Formula & Space group & Method & Remark & Energy of mixing from SrGa2S2Se2 and SrAl2S2Se2 in the Cccm structure [meV/atom] \\
\hline
Sr$_2$Al$_3$GaS$_4$Se$_4$ & Pm & rev-vdW-DF2 & doubtful: it includes the strain energy of another functional's geometry & 0.698 \\